* amorphous indium silicon zinc oxide (In:Si:Zn = 3:1:2 in atomic ratio) with interstitial hydrogen, 145-atom model no. 3: HSE06 hybrid DFT (remark: a learned potential made the glass; the activation energy is too high, to judge by measurements on In-Ga-Zn oxides) long-range E_m from the lowest-energy site in the +1 charge state 1.10 eV
* interstitial H in amorphous In2O3 (in cells of 150 atoms), 150-atom model no. 1: DD-PBE0 (remark: a learned potential made the glass; the activation energy is too high, to judge by measurements on In-Ga-Zn oxides) long-range E_m from the lowest-energy site in the +1 charge state 1.28 eV
* amorphous indium hafnium zinc oxide (In:Hf:Zn = 3:1:2 in atomic ratio) with interstitial hydrogen, sample-averaged: HISS (remark: a learned potential made the glass; the activation energy is too high, to judge by measurements on In-Ga-Zn oxides) long-range E_m from the lowest-energy site in the +1 charge state 1.37 eV
* amorphous indium tungsten zinc oxide (In:W:Zn = 3:1:2 in atomic ratio) with interstitial hydrogen, 155-atom model no. 3: HSE06 (relaxed in HSE06) (remark: a learned potential made the glass; the activation energy is too high, to judge by measurements on In-Ga-Zn oxides) long-range E_m from the lowest-energy site in the +1 charge state 1.32 eV
* amorphous indium tin oxide (In:Sn = 9:1 in atomic ratio) with interstitial hydrogen, sample-averaged: HSE06 hybrid DFT (remark: a learned potential made the glass; the activation energy is too high, to judge by measurements on In-Ga-Zn oxides) long-range E_m from the lowest-energy site in the +1 charge state 1.24 eV
* interstitial H in amorphous InGaZnO4 (cooled at 270 K/ps), 168-atom sample no. 8: HSE06 (relaxed in HSE06) (remark: a learned potential made the glass; the activation energy is too high, to judge by measurements) long-range E_m from the lowest-energy site in the +1 charge state 1.02 eV
* amorphous indium tin zinc oxide (In:Sn:Zn = 4:1:1 in atomic ratio) with interstitial hydrogen, 150-atom model no. 5: DD-PBE0 (remark: a learned potential made the glass; the activation energy is too high, to judge by measurements on In-Ga-Zn oxides) long-range E_m from the lowest-energy site in the +1 charge state 1.42 eV
* interstitial hydrogen in amorphous SnO2, 156-atom model no. 2: r2SCAN meta-GGA (remark: a learned potential made the glass; the activation energy is too high, to judge by measurements on In-Ga-Zn oxides) long-range E_m from the lowest-energy site in the +1 charge state 1.57 eV
* amorphous indium gallium oxide (In:Ga = 2:1 in atomic ratio) with interstitial hydrogen, 180-atom model no. 3: DD-PBE0 (remark: a learned potential made the glass; the activation energy is too high, to judge by measurements) long-range E_m from the lowest-energy site in the +1 charge state 1.37 eV